polar orthorhombic (Pca21) HfO2 with Ca on 3.12% of the cation sites and W on 3.12% of the cation sites, stress-free, one quasi-random Hf30CaWO64 cell, uniform polarization reversal with oxygen crossing the cation planes, through Pbcm by HSE06 on r²SCAN+rVV10 geometries => computed band gap (at the transition state) 3.80 eV
gas-phase dissociative ionization e⁻ + TeH(NEt2) → Te(NEt2)⁺ + H + 2 e⁻ by r²SCAN-D4//ωB97X-D3(BJ) (remark: not checked against measurements; a ground state's spin is unsure) => thermochemical threshold energy at 0 K 9.60 eV
CdTe (F-43m) at a substitutional I doping level of 2.3×10²⁰ cm⁻³ (Te-site dopant fraction x = 1.56%), host at its undoped r2SCAN+rVV10 lattice constants, with regularly spaced neutral dopants by DFT-r2SCAN (remark: the same calculation in HSE06 missed its lab check) => change from spin-orbit coupling in the optical effective mass (undoped host with as many electrons in rigid bands) 1 %
HfO2 [Pca21], F on O's site next to La on Hf's site, charge +1, spin 1/2, on the O site with 3 Hf at a mean 2.10 Å, about C1 symmetry, nucleus: O with 1 O at 2.07 Å, 2 Hf at 2.09 to 2.10 Å and 1 La at 2.31 Å, with the most spin by PBEsol on HSE06 geometries (remark: a lower, rearranged state exists; the electron may be partly the host's own) => isotropic ¹⁷O hyperfine coupling a -38.3 MHz, axial ¹⁷O hyperfine coupling b (A∥ = a + 2b) -68.9 MHz, quadrupole coupling eQVzz/h of ¹⁷O -6.61 MHz, net spin on the atom (in its Voronoi cell) 0.429 electrons
MgAl2O4 spinel [Fd-3m], ruthenium substituting for aluminum (Ru_{Al}) by DFT-r2SCAN => distance from the Ru atom to its nearest neighbour, O (charge +2) 1.95 Å, displacement of the Ru atom from the lattice site (charge +2) 0.00 Å, distance from the Ru atom to its nearest neighbour, O (charge +1) 1.97 Å, displacement of the Ru atom from the lattice site (charge +1) 0.01 Å, distance from the Ru atom to its nearest neighbour, O (charge 0) 2.05 Å, displacement of the Ru atom from the lattice site (charge 0) 0.01 Å
amorphous In-Ga oxide (In:Ga = 1:5), O atom (bonded to 3 Ga; 2.45 Å from the defect) at interstitial H (charge -1; as a hydroxyl; nearest metals Ga at 2.4 Å, Ga at 2.5 Å, Ga at 2.5 Å, Ga at 2.7 Å and Ga at 2.8 Å) by HSE06 on r²SCAN geometries (remark: such values missed their lab check; a learned potential made the glass; metals trap two of the electrons, and in HSE06 such forms are almost never as stable as charge +1) => quadrupole coupling C_Q of ¹⁷O 5.85 MHz
a parallel bilayer of CdCl2 midway between AbC AbC and AbC BcA stacking, sites lettered from the bottom, anions in capitals by r²SCAN+rVV10 (remark: not checked against measurements) => energy relative to AbC AbC stacking 12.12 meV per unit cell, interlayer spacing between the facing atomic planes 3.104 Å
TiAl [P4/mmm], L1_0 structure under [001] compression, free to relax in all other stress components by DFT-r2SCAN (remark: not checked against measurements; in r2SCAN an instability sets in before the peak) => ideal compressive strength (first peak of the true stress) 9.73 GPa, engineering compressive strain at the peak stress 12 %, ratio of the ideal strength to the Young's modulus 0.075
one Co interstitial in carbon-doped oxide (SiCOH) with one in four bridges being CH2, net charge 0, mean of the cells by DFT-r2SCAN (remark: not checked against measurements; the glass is a bond-switching model; an electronic state is unsure) => barrier to migrate 10 Å from its lowest site 1.95 eV
hcp-Ru STGB (20-21)[1-210] with F solute, solute coverage of one atom per 0.72 nm² by DFT-r2SCAN (remark: only its sign was checked against measurements; the host has moments that may be an artifact) => Rice-Wang change in the work of separation per solute atom (negative if embrittling) (solute at its most stable site on either fracture surface) -3.69 eV, change in the work of separation per area (solute at its most stable site on either fracture surface) -0.82 J/m²
splitting of Si(OSiH3)2(OH)-OH (model cluster for SiO2) at its Si–O bond by the HF2⁻ anion together with the NH4⁺ cation in aqueous medium, associative mechanism, not the lowest pathway located, 3 additional explicit waters, preformed etchant complex at 1 mol/L by LC-ωPBE-D3(BJ)/SMD//B3LYP-D4 (remark: this method missed its lab check) => Gibbs energy barrier at 25 °C (largest rise from the reactants or any minimum reached first) 67.2 kJ/mol
otherwise hydrogen-terminated Ge(110) surface, band of the Ge-H stretch of GeH bonded to three Ge (one mode per cell) beside the reacting site before the step SiH2Cl2(g) → SiHCl2* + H* (at two bonded surface atoms (bare Ge and bare Ge)), cell area 1.4 nm² by rev-vdW-DF2 => mean length of the stretching bonds 1.566 Å
additional antimony atom in the amorphous Ru80P20 matrix, initially placed in the largest voids and relaxed, averaged over sites by RPBE on r²SCAN geometries (remark: the same calculation in r2SCAN missed its lab check; a learned potential made the glass; other atoms move most in some hops; single hops understate the barrier to diffusion) => barrier of the easiest single hop 1.38 eV
interstitial C near the interface of Al2O3 on 4H-SiC(0001), 0.7 Å into the amorphous Al2O3 from interface 1, the Si face, (0001), of 4H-SiC against Al2O3, bonded to 1 C + 3 Si at charge +2, bonded to 4 Si at charge -2 by HISS (remark: one site in one model; includes a wider rearrangement of the stack; the defect moves or rebonds away from this site; not converged with the cell's size; its depth differs with its charge; the same calculation in HSE06 missed its lab check) => transition level above valence band of 4H-SiC (+2/-2) 2.06 eV
amorphous In-Ga-Zn-O (In:Ga:Zn = 5:1:6), Ga atom (neighbours O at 1.84, 2.01, 2.04 and 2.07 Å; H at 1.68 Å; nearest metal Zn at 2.80 Å; 1.68 Å from the defect) at an O vacancy holding two H (charge +2; as one H on metal and a hydroxyl; the missing O was bonded to 2 In and 1 Ga; nearest metals Ga at 1.8 Å, In at 2.3 Å, In at 2.4 Å, Zn at 3.4 Å and Zn at 3.7 Å) by HSE06 on r²SCAN geometries (remark: such values missed their lab check; a learned potential made the glass) => quadrupole coupling C_Q of ⁷¹Ga -26.7 MHz, field-gradient asymmetry η 0.64
clean (110) surface of GaP, etch step *GaBr + HBr(g) → *GaBr-Br + H (on 1 P), where Br is shared with Ga (HBr splitting its H-Br bond; once the site has reacted with 1 HBr), 1.25 nm² surface cell by RPBE//r²SCAN+rVV10 (remark: not checked against measurements; a barrierless path may exist; a higher saddle may lie on the way; the product is barely a minimum; the saddle covers only a later part of the step; the saddle covers only part of the step) => reverse barrier 0.07 eV
rutile (TiO2), manganese substituting for titanium (Mn_{Ti}), total spin moment of 3 μB in the 0 charge state and 4 μB in the -1 charge state by r²SCAN + one-dimensional multiphonon theory with HSE06 coupling (remark: depends on the cell's size; the host also self-traps holes; other routes probably dominate; such values missed their lab check badly, and real capture can be far faster) => direct multiphonon capture cross-section at 300 K (hole capture at charge -1) 1.5e-20 cm²
Q³ α-cristobalite SiO2(101) surface (4.9 SiOH nm⁻²), band of the torsion of OH bonded to Si (one mode per cell) at the reacting site after the step Zn-O-H* + Hf(NMe2)4 → Zn-O-Hf(NMe2)3* + HNMe2 (earlier: ZnMe2 binds at O-H and loses Me as CH4, then H2O replaces the grafted group's Me with OH, releasing CH4), cell area 1.6 nm² by DFT-PBEsol (remark: such values missed their lab check in r2SCAN+rVV10; the product may have lower forms) => harmonic wavenumber 975 cm-1
Rh at the Σ17 (530)[001] STGB in bcc Mo, solute at the Mo site with the most free volume, 1 atom per 0.87 nm² by DFT-r2SCAN (remark: this method missed its lab check) => segregation energy from a substitutional site in bulk Mo (negative if bound) -0.71 eV
O vacancy with one H inside, in amorphous SnZnO (cation ratio Sn:Zn = 1:2) by DD-PBE0 (remark: a learned potential made the glass; not checked against measurements; some of its traps are shallow in r2SCAN, and may ionise in a larger cell) => standard deviation over sites of the transition level (+1/-1) 0.35 eV, standard deviation over sites of the transition level (+1/-1, after any downhill hop at each charge) 0.32 eV
bare GaN(10-10) slab, etch step CCl4(g) → CCl3 (on 2 Ga) + Cl (on 1 Ga), where the CCl3 is held only through its Cl, with no bond from its C to the surface (CCl4 breaking its C-Cl bond), 0.99 nm² surface cell by rev-vdW-DF2//r²SCAN+rVV10 (remark: not checked against measurements; a far lower form of the product probably exists; the path was followed in a higher electronic state) => reaction energy (from the separated reactants to the product) -0.33 eV
PtAl2 [Fm-3m], unsupported (110) film with a thickness of 0.21 nm, made, 1 monolayer, 300 K, transport along [1-10] by DFT-r2SCAN (remark: not checked against measurements) => ballistic conductance per width 3.42 G₀/nm, ballistic conductance per cross-sectional area 1.27 ×10¹⁵ S/m², ratio to the bulk's ballistic conductance per area 1.43, ratio to the bulk's conductivity (at the same constant relaxation time) 1.37
gaseous Al(SiH3)3, name: tris(silyl)aluminium by binary-encounter-Bethe (BEB) theory on G0W0 levels//ωB97X-D3(BJ) (remark: not checked against measurements) => electron-impact ionization rate coefficient (Maxwellian electrons, kT = 2 eV) 7.4e-16 m³/s, electron-impact ionization rate coefficient (Maxwellian electrons, kT = 3 eV) 5.6e-15 m³/s, electron-impact ionization rate coefficient (Maxwellian electrons, kT = 5 eV) 3.4e-14 m³/s, electron-impact ionization rate coefficient (Maxwellian electrons, kT = 10 eV) 1.6e-13 m³/s
gas-phase amidinate-transfer reaction Cu(iPr-amd) + Zn(C2H5)2 → Cu(C2H5) + Zn(iPr-amd)(C2H5), iPr-amd: N,N'-diisopropylacetamidinate by ωB97X-D3(BJ) => reaction entropy at 298 K and 1 bar -6.8 J/(mol K)
rhombohedral MoS2, iridium substituting for molybdenum (Ir_{Mo}) by DFT-HSE06 (remark: spin-orbit coupling matters here, and is left out; less sure for a partly filled d or f shell; a charge may not be stable) => transition level above valence band (-1/-2) 1.25 eV, transition level below conduction band (-1/-2) 0.04 eV
amorphous In-Ga-Zn-O (In:Ga:Zn = 1:2:1), In atom (bonded to 5 O; 3.55 Å from the defect) at an O vacancy with one H 3.9 Å away (charge -1; as H on metal; the missing O was bonded to 1 In, 2 Ga and 1 Zn; the metals nearest to the vacant site are Ga at 1.8 Å, In at 2.0 Å, In at 2.2 Å, Zn at 2.5 Å and In at 3.2 Å) by DFT-r2SCAN (remark: not checked against measurements; a learned potential made the glass; the structure isn't a minimum in HSE06; metals trap two of the electrons, and in HSE06 such forms are almost never as stable as charge +1; without the cell's charged background, about 0.2 eV higher per unit of positive charge; with the core hole its sign may differ) => initial-state In 1s binding-energy shift (relative to its element's mean in the defect-free film) -0.03 eV, initial-state In 1s binding-energy shift (relative to the same atom without the defect) 0.03 eV
gas-phase formation of RuH2Cl2 and SiH3Cl from RuHCl3 and SiH4 via ligand exchange by r²SCAN-D4//ωB97X-D3(BJ) (remark: not checked against measurements; a ground state's spin is unsure; spin-contaminated) => activation enthalpy at 298 K (from separated reactants, singlet path) -10.6 kJ/mol
β-Si3N4(0001) termination carrying 6.0 NH2 + 6.0 NH per nm², C atom (in C6H18N3Zr; bonded to 3 H and C; one of 2 alike) of the adsorbed product of the step N-Zr(NEtMe)3* + NH3 → N-Zr(NH2)(NEtMe)2* + HNEtMe (earlier: Zr(NEtMe)4 binds at N-H and loses NEtMe as HNEtMe), adsorbed at an areal density of 0.67/nm² by r²SCAN on r²SCAN+rVV10 geometries (remark: the product may have lower forms) => Bader charge of C (ground state) 0.00 e, Bader charge of C (with the core hole, counting its charge) -1.08 e, adsorbate's gain of Bader electrons with the core hole (which overstates the charge transfer) 0.08, range of the initial-state C 1s shifts over the like atoms (highest less lowest) 0.15 eV
reaction Ni(acac)2* + H* → Ni(acac)* + Hacac* on Al-terminated NiAl(100), Hacac: acetylacetone (enol), acac: acetylacetonate by harmonic transition-state theory on RPBE//rev-vdW-DF2 (remark: the path may rise further; an H atom lies under the surface at this top, so a lower path may exist; the barrier may be far too high, as the path may not begin at the reactant's lowest pose; only an estimate, as no saddle converged) => log10 of the forward rate constant in s⁻¹ (200 °C, per site at unit coverages) -14.1, log10 of the forward rate constant in s⁻¹ (300 °C, per site at unit coverages) -9.2, log10 of the forward rate constant in s⁻¹ (400 °C, per site at unit coverages) -5.9, log10 of the backward rate constant in s⁻¹ (300 °C, per site at unit coverages) -10.6
vacancy-compensated Ho-doped Pca2₁ HfO2, Ho on 12.5% of cation sites and vacancies on 3.12% of O sites, σ = 0, one Hf28Ho4O62 SQS supercell, coherent polarization reversal with polar/spacer layer exchange by r²SCAN+rVV10 (remark: this method missed its lab check; real films switch at far lower fields) => intrinsic coercive field from the path's steepest slope (forward) 9.5 MV/cm, intrinsic coercive field from the path's steepest slope (backward) 3.8 MV/cm
alpha-AlF3(11-20), reaction Al(HCOO)2* + F* + HCOOH(g) → Al(HCOO)3* + HF(g) at a top Al atom (originally bonded to 5 F), 1.39 nm² surface cell by r²SCAN+rVV10 (remark: not checked against measurements; a state may be metastable) => reaction energy of the ligand's uptake -0.16 eV
a 5-atom Zn cluster on W(110), with half a layer of O in threefold hollows (2×1), unreacted with the surface by DFT-PBEsol (remark: the same calculation in r2SCAN+rVV10 missed its lab check; a larger cell may hold a lower, longer shape; the flat form isn't level) => energy of the heaped or upright form less the flat-lying form 0.34 eV